Computed values

We ran r2SCAN on a chlorine–carbon defect pair (Cl_i–C_Si) in diamond cubic Si (Fd-3m) (charge +1, C1 symmetry, local vibrational mode: the highest of 3, mainly a stretch of Si-C) and found that its harmonic vibrational frequency shift on substituting ¹³C for the defect's ¹²C is -20.7 cm⁻¹ and its ²⁸Si→³⁰Si isotope shift of the harmonic frequency for one Si atom 1.93 Å from the defect's C is -3.6 cm⁻¹.
We ran r2SCAN on an O atom (bonded to 2 In, 1 Ga and 1 Zn; 2.69 Å from the defect) at an O vacancy holding two H (charge +2; as one H on metal and a hydroxyl; the missing O was bonded to 2 In, 1 Ga and 1 Zn; nearest metals Ga at 1.9 Å, In at 2.2 Å, In at 2.6 Å, Zn at 2.6 Å and Zn at 3.5 Å) in amorphous InGaZnO4 of low density (4.75 g/cm³) (remark: such values missed their lab check; a learned potential made the glass; the sign means little, as η is near 1) and found that its C_Q (e²qQ/h) of ¹⁷O is -3.23 MHz and its electric field gradient asymmetry parameter is 0.93.
We ran rev-vdW-DF2 on TiCl4 on Si-terminated TiSi(210) (b < c < a setting) and found that its ZPE change on adsorption is 0.02 eV, its adsorbate net charge from Bader charge analysis is -0.84 e, its adsorption-induced work function change at a coverage of one adsorbate per 0.97 nm² is 0.78 eV and its maximum harmonic vibrational wavenumber of the adsorbate is 387 cm⁻¹.
We ran PBEsol on r2SCAN geometries on sulfur on the silver sublattice at the γus configuration for (111) slip by 1/6[11-2] in Ag (Fm-3m) (remark: not checked against measurements) and found that its segregation energy at the site closest to the fault plane (negative = bound) is -0.099 eV.
We ran r2SCAN with semicore states on an O atom (bonded to 3 In and 1 Ga at 1.90 to 2.31 Å) in amorphous In-Ga-Zn oxide (In:Ga:Zn = 4:1:1) (defect-free, quenched sample 4) (remark: such values missed their lab check; a learned potential made the glass) and found that its C_Q (e²qQ/h) of ¹⁷O is 2.29 MHz.
We ran r2SCAN-D4//ωB97X-D3(BJ) on the metathesis reaction HfCl4 + Zn(C2H5)2 → Hf(C2H5)Cl3 + Zn(C2H5)Cl in the gas phase (remark: not checked against measurements; the saddle lies below the separated products; part of the path wasn't followed, so the barrier may be higher) and found that its enthalpy change from the separated reactants to the singlet activated complex at 298 K is -22.6 kJ/mol.
We ran TASK on NbRh3 (Pm-3m) (remark: not checked against measurements) and found that its AFS (sum of spin-up and spin-down) is 33.9 Å⁻², its Fermi velocity averaged over the Fermi surface is 6.58 ×10⁵ m/s and its N(EF) is 0.514 states/(eV atom).
We ran transition-state theory on CCSD(T)//PBE0-D3(BJ) with Lindemann falloff on the gas-phase reaction SiCl3OCH(CH2N(CH3)2)(CH3) → CH3N(CH3)CH2CHCH2 + SiCl3OH (remark: the same calculation in ωB97M-V missed its lab check on main-group rates) and found that its lg(k/s⁻¹) at 300 °C in 100 Pa of N2 is -8.4.
We ran HSE06 ΔSCF on r2SCAN+rVV10 geometries on a surface O atom (bonded to H and 2 Ga; 0.1 Å below the adsorbate-free surface's top heavy atom) beside reacted EtSH (split into C2H5S (on Ga) and H (on O)) on bare (010)-oriented β-Ga2O3 surface (adsorbed at a surface density of 0.73 × 10¹⁴ per cm²) (remark: its lab check passed, but had no case like this; the surface is metastable, as it has a lower form; other products may be lower) and found that its oxygen 1s ionisation energy referred to the adsorbate-free surface's vacuum level after calibration against a single measured line is 538.45 eV and its ΔBE(O 1s) vs. the substrate peak is 2.16 eV.
We ran rev-vdW-DF2 on COH* → OH* + C* on Ru/Si-terminated RuSi(110) (CsCl structure) (remark: the surface itself rearranges) and found that its C-O separation at the saddle point for the dissociating bond is 1.67 Å, its modulus of the imaginary harmonic frequency of the transition structure on a rigid slab is 255 cm⁻¹, its net adsorbate charge at the transition state from Bader analysis is -1.29 e and its ZPE correction to Ea,fwd is -0.05 eV.
We ran HSE06 on vanadium (V, which isn't a vacancy) on Be's site in wurtzite BeO (P63mc) (remark: less sure for a partly filled d or f shell; the host's gap may be too narrow; this method missed its lab check) and found that its transition level ε(+2/+3) measured from the VBM is 0.52 eV, its transition level ε(+2/+3) measured down from the CBM is 9.04 eV, its transition level ε(+1/+2) measured from the VBM is 1.92 eV, its transition level ε(+1/+2) measured down from the CBM is 7.65 eV, its transition level ε(0/+1) measured from the VBM is 5.23 eV and its transition level ε(0/+1) measured down from the CBM is 4.33 eV.
We ran rev-vdW-DF2 on the decomposition of an adsorbed C6 chain to adsorbed CCCC and adsorbed C2 on the (211) surface of rhodium (chain-C6: a chain of bare carbon atoms) (remark: not checked against measurements) and found that its reaction energy relative to isolated adsorbed species, without coadsorbate interactions is -0.72 eV.
We ran harmonic transition-state theory on r2SCAN+rVV10//rev-vdW-DF2 on the conversion of adsorbed MoO2(CH3)Cl and adsorbed hydrogen into adsorbed MoO2Cl and adsorbed CH4 on Mo(321) (remark: the same calculation in rev-vdW-DF2 missed its lab check on barriers; the saddle is only one stage's, and another may be higher; DFT didn't follow the whole path) and found that its log10 of the site-normalized forward rate constant in s⁻¹ at unit coverages, 200 °C is -1.8, its log10 of the site-normalized forward rate constant in s⁻¹ at unit coverages, 300 °C is 0.9, its log10 of the site-normalized forward rate constant in s⁻¹ at unit coverages, 400 °C is 2.7 and its log10(k_rev/s⁻¹) at 300 °C, per site at unit coverages is 4.3.
When the gas-phase dissociative ionization e⁻ + Se(OEt)2 → Se(OEt) + OEt⁺ (rearranged) + 2 e⁻ is calculated with ωB97M-V//ωB97X-D3(BJ) (remark: not checked against measurements), the thermodynamic threshold energy at 0 K is 8.62 eV.
When Si on N's site in wurtzite GaN (P63mc) (net spin 1 μB at charge +4 and 0 μB at charge +3, in a metastable form at charge +4) is calculated with DD-r2SCAN (remark: it has rearranged away from the named sites; one charge is never the lowest (negative U); the same atoms are lower as another defect; an unsure charge correction; such barriers missed their lab check, and real ones can be far lower), the non-radiative electron-capture barrier by Marcus theory, starting from charge state +4 is 1.64 eV, the classical barrier to hole trapping by the defect in charge state +3, from configuration-coordinate curves is 0.03 eV and the hole capture barrier from Marcus theory (initial charge state +3) is 0.02 eV.
When W on Hf's site in monoclinic HfO2 (P21/c) (in its lowest form at each charge) is calculated with HSE06 (remark: not checked against measurements), the defect relaxation volume for q = 0 is -2.8 Å³.